Relaxed structures from a DFT study of Fe on Si's site in SiGe (F-43m); an ordered alloy

They can include metastable forms, forms that only their symmetry keeps from distorting, and reference structures, such as a clean host or a free molecule. Many lattices were held, and may come from another functional. Learned potentials proposed many of the starting structures, and made any amorphous part.

A supercell with the defect (1 Fe, 108 Ge and 107 Si atoms, charge -2, net moment 4 μB), relaxed in HSE06:
216
Lattice="-0.0001 0 -16.6403 16.6402 0 0.0001 0 -16.6402 0" pbc="T T T"
Ge 16.619 -16.628 -16.622
Ge 8.32 -13.868 -16.638
Ge 11.086 -11.084 -16.636
Ge 8.326 -8.326 -16.638
Ge 11.093 -5.545 -16.638
Ge 2.792 -2.781 -16.633
Si 6.924 -15.258 -15.262
Si 12.478 -15.251 -15.253
Si 1.363 -15.249 -15.251
Si 4.155 -12.491 -15.263
Si 9.707 -12.482 -15.254
Si 15.255 -12.483 -15.254
Si 1.386 -9.705 -15.257
Si 6.93 -9.706 -15.256
Si 12.481 -9.704 -15.255
Si 4.16 -6.93 -15.255
Si 9.709 -6.934 -15.255
Si 15.263 -6.923 -15.263
Si 1.408 -4.156 -15.258
Si 6.932 -4.158 -15.255
Si 12.488 -4.151 -15.263
Si 4.168 -1.41 -15.251
Si 9.707 -1.388 -15.256
Si 15.243 -1.363 -15.246
Ge 8.32 -16.638 -13.868
Ge 0.007 -13.853 -13.852
Ge 5.545 -13.869 -13.87
Ge 11.093 -13.866 -13.865
Ge 2.775 -11.095 -13.869
Ge 8.318 -11.093 -13.866
Ge 13.868 -11.095 -13.867
Ge -0.002 -8.318 -13.87
Ge 5.545 -8.318 -13.868
Ge 11.095 -8.318 -13.866
Ge 2.76 -5.557 -13.857
Ge 8.319 -5.546 -13.867
Ge 13.87 -5.543 -13.87
Ge 0.002 -2.767 -13.89
Ge 5.562 -2.767 -13.854
Ge 11.094 -2.775 -13.869
Ge 2.771 -0.005 -13.889
Ge 13.847 -0.004 -13.849
Si 4.155 -15.259 -12.489
Si 15.255 -15.252 -12.48
Si 9.707 -15.249 -12.477
Si 1.385 -12.47 -12.468
Si 6.929 -12.484 -12.48
Si 12.479 -12.483 -12.477
Si 4.163 -9.705 -12.48
Si 9.71 -9.704 -12.477
Si 15.256 -9.704 -12.479
Si 1.382 -6.943 -12.47
Si 6.929 -6.935 -12.479
Si 12.48 -6.934 -12.48
Si 4.16 -4.158 -12.483
Si 9.709 -4.158 -12.48
Si 15.263 -4.15 -12.49
Si 1.385 -1.387 -12.492
Si 6.944 -1.388 -12.468
Si 12.465 -1.391 -12.465
Ge 5.545 -16.639 -11.095
Ge 11.087 -16.637 -11.083
Ge 2.775 -13.869 -11.095
Ge 8.318 -13.865 -11.094
Ge 13.869 -13.867 -11.093
Ge -0.002 -11.088 -11.086
Ge 5.547 -11.093 -11.095
Ge 11.094 -11.093 -11.093
Ge 2.775 -8.323 -11.09
Ge 8.319 -8.319 -11.095
Ge 13.866 -8.319 -11.095
Ge 5.545 -5.545 -11.096
Ge 11.095 -5.548 -11.095
Ge 16.638 -5.544 -11.095
Ge 2.771 -2.771 -11.099
Ge 8.326 -2.776 -11.088
Ge 13.869 -2.775 -11.095
Ge 0.002 -0.002 -11.096
Si 1.386 -15.254 -9.707
Si 6.93 -15.25 -9.709
Si 12.481 -15.25 -9.706
Si 4.164 -12.483 -9.71
Si 9.71 -12.484 -9.709
Si 15.256 -12.484 -9.705
Si 1.385 -9.705 -9.708
Si 6.931 -9.704 -9.71
Si 12.478 -9.704 -9.709
Si 4.163 -6.933 -9.708
Si 9.71 -6.936 -9.71
Si 15.256 -6.934 -9.709
Si 1.385 -4.157 -9.708
Si 6.93 -4.158 -9.708
Si 12.481 -4.159 -9.71
Si 4.16 -1.389 -9.708
Si 9.708 -1.39 -9.709
Si 15.257 -1.389 -9.707
Ge 8.33 -16.637 -8.328
Ge 0 -13.87 -8.317
Ge 5.545 -13.868 -8.319
Ge 11.096 -13.866 -8.318
Ge 2.776 -11.089 -8.324
Ge 8.321 -11.094 -8.32
Ge 13.867 -11.096 -8.318
Ge -0.002 -8.327 -8.325
Ge 5.547 -8.318 -8.32
Ge 11.094 -8.32 -8.32
Ge 2.775 -5.545 -8.318
Ge 8.318 -5.548 -8.32
Ge 13.868 -5.547 -8.319
Ge 0.002 -2.773 -8.316
Ge 5.545 -2.775 -8.318
Ge 11.086 -2.777 -8.329
Ge 2.773 -0.002 -8.315
Ge 13.87 0 -8.317
Si 4.162 -15.252 -6.929
Si 9.711 -15.25 -6.93
Si 15.266 -15.263 -6.919
Si 1.384 -12.473 -6.941
Si 6.931 -12.483 -6.931
Si 12.483 -12.488 -6.926
Si 4.164 -9.704 -6.93
Si 9.71 -9.705 -6.93
Si 15.256 -9.709 -6.93
Si 1.385 -6.946 -6.943
Si 6.929 -6.933 -6.93
Si 12.479 -6.936 -6.93
Si 4.154 -4.151 -6.922
Si 9.707 -4.159 -6.932
Si 15.255 -4.16 -6.93
Si 1.387 -1.389 -6.921
Si 6.947 -1.39 -6.946
Si 12.467 -1.39 -6.945
Ge 2.765 -13.856 -5.558
Ge 0.007 -5.561 -5.56
Ge 13.849 -2.77 -5.562
Ge 5.567 -0.003 -5.563
Ge 8.322 -13.866 -5.547
Ge 13.874 -13.874 -5.54
Ge 0 -11.097 -5.543
Ge 5.546 -11.095 -5.545
Ge 11.096 -11.095 -5.548
Ge 2.775 -8.319 -5.545
Ge 8.318 -8.32 -5.549
Ge 13.869 -8.321 -5.546
Ge 5.545 -5.544 -5.544
Ge 11.093 -5.549 -5.548
Ge 2.772 -2.768 -5.524
Ge 8.32 -2.776 -5.546
Ge 0.006 -0.009 -5.521
Ge 11.096 0.001 -5.545
Si 1.413 -15.256 -4.158
Si 6.935 -15.251 -4.163
Si 12.489 -15.261 -4.152
Si 4.162 -12.485 -4.162
Si 9.711 -12.483 -4.163
Si 15.266 -12.494 -4.15
Si 1.386 -9.707 -4.16
Si 6.93 -9.704 -4.164
Si 12.481 -9.708 -4.164
Si 4.154 -6.924 -4.154
Si 9.707 -6.936 -4.164
Si 15.255 -6.934 -4.162
Si 1.363 -4.162 -4.163
Si 6.924 -4.151 -4.155
Si 12.478 -4.16 -4.163
Si 4.173 -1.364 -4.168
Si 9.708 -1.389 -4.161
Si 15.246 -1.414 -4.165
Ge 2.801 -16.629 -2.784
Ge 0.006 -13.893 -2.764
Ge 5.567 -13.85 -2.77
Ge 11.096 -13.869 -2.774
Ge 2.773 -11.099 -2.771
Ge 8.33 -11.085 -2.776
Ge 13.87 -11.097 -2.774
Ge 0.002 -8.317 -2.772
Ge 5.545 -8.318 -2.775
Ge 11.087 -8.33 -2.777
Ge 13.847 -5.565 -2.769
Ge 2.771 -5.525 -2.769
Ge 8.319 -5.545 -2.775
Ge 5.529 -2.77 -2.77
Ge 11.096 -2.772 -2.772
Ge 16.62 -2.791 -2.785
Ge 8.318 -0.002 -2.772
Ge 13.886 -0.006 -2.767
Si 9.708 -15.253 -1.384
Si 4.172 -15.245 -1.409
Si 15.246 -15.249 -1.359
Si 1.387 -12.493 -1.384
Si 6.947 -12.467 -1.383
Si 12.467 -12.469 -1.384
Si 4.16 -9.705 -1.385
Si 9.708 -9.705 -1.383
Si 15.257 -9.707 -1.384
Si 1.385 -6.922 -1.387
Si 6.944 -6.946 -1.385
Si 12.465 -6.949 -1.383
Si 4.168 -4.163 -1.363
Si 9.707 -4.158 -1.385
Si 15.242 -4.167 -1.41
Fe 1.381 -1.383 -1.391
Si 6.924 -1.387 -1.386
Si 12.487 -1.389 -1.385
Ge 2.772 -13.889 -0.005
Ge 13.849 -13.852 -0.003
Ge 0.002 -11.098 -0.001
Ge 5.545 -11.095 0.001
Ge 2.772 -8.314 -0.003
Ge 13.869 -8.319 0.002
Ge 5.563 -5.56 -0.006
Ge 0.002 -5.524 -0.007
Ge 8.317 -2.772 -0.002
Ge 13.886 -2.77 -0.004
Ge 5.529 -0.003 -0.004
Ge 11.096 -0.002 -0.001
